Simulation summary

Q: What does r2SCAN give for tetragonal Ru$_{2}$CrAl in P4/mmm?
A: The bulk modulus B$_{0}$ is 235 GPa.

Q: What does r2SCAN give for ScNi6Ge4 in P-6m2?
A: The bulk modulus B$_{0}$ is 169 GPa.

Q: What does r2SCAN give for rhombohedral MnFeN$_{2}$ in R3m?
A: The bulk modulus B$_{0}$ is 158 GPa.

Task: estimate the r²SCAN+rVV10 result for C8H8O4W in Aea2.
Answer: bulk modulus B$_{0}$ 10 GPa